Simulation summary

r2SCAN predicts that HfZr3Bi2 (Cmmm) has a 400–700 nm absorption cross section per volume of a sphere in water in the small-particle limit of 14 μm²/μm³ and a 700–1350 nm absorption cross section per volume of a sphere in water in the small-particle limit of 4.7 μm²/μm³.